{"formula": "defect chalcopyrite Ga₂S₄Zn", "sg": "I-4", "case": "S on the Zn site", "xc": "r²SCAN with HSE06 band edges", "remark": "further charges may be stable", "transition level above valence band (+3/+1) [eV]": 0.20, "transition level below conduction band (+3/+1) [eV]": 3.34, "transition level above valence band (+1/0) [eV]": 0.85, "transition level below conduction band (+1/0) [eV]": 2.69, "transition level above valence band (0/-1) [eV]": 2.14, "transition level below conduction band (0/-1) [eV]": 1.40}
{"formula": "CsO₂Sb", "sg": "C2/c", "case": "(11-1) face, top layer O, then Sb, from the bulk band edges", "xc": "hybrid DFT (HSE06)", "ionization potential [eV]": 5.3}
{"formula": "AgAlHg₂Te₄", "sg": "I-42m", "case": "Ag on the Hg site, in the growth limit that most favours this defect", "xc": "r²SCAN+rVV10 with HSE06 band edges", "formation energy with Fermi level at valence band top (charge 0) [eV]": 0.64, "formation energy with Fermi level at valence band top (charge -1) [eV]": 0.69}
{"formula": "In₂O₅Sr₂", "sg": "C2/m", "case": "Sr-site Pr", "xc": "r²SCAN with HSE06 band edges", "remark": "4f levels left out", "transition level above valence band (+1/0) [eV]": 3.01, "transition level below conduction band (+1/0) [eV]": 0.02}
{"formula": "B₅Bi₃O₁₂", "sg": "Pnma", "case": "Bi-site Ce, 8d (0.01, 0.51, 0.6), at the defect's most favourable chemical potentials", "xc": "r²SCAN+rVV10 with HSE06 band edges", "formation energy with Fermi level at valence band top (charge +1) [eV]": -1.33, "formation energy with Fermi level at valence band top (charge 0) [eV]": 0.75, "formation energy with Fermi level at valence band top (charge -1) [eV]": 4.95}
{"formula": "rock-salt BaS", "case": "S vacancy", "xc": "r²SCAN+rVV10 with HSE06 band edges", "remark": "further charges may be stable", "transition level above valence band (+2/+1) [eV]": 1.73, "transition level below conduction band (+2/+1) [eV]": 1.39, "transition level above valence band (+1/0) [eV]": 3.09, "transition level below conduction band (+1/0) [eV]": 0.03}
{"formula": "Bi₇F₁₁O₅", "sg": "C2", "case": "(100) face, top layer F, then BiF, from the bulk band edges", "xc": "DFT (r2SCAN)", "ionization potential [eV]": 7.1}
{"formula": "HfTe", "sg": "P-6m2", "case": "(10-10) face, top layer Hf, then Te and, on the other side, top layer Te, then Hf", "xc": "DFT (r2SCAN)", "mean surface energy [J/m²]": 1.33, "mean tensile surface stress averaged over directions [N/m]": -1.4}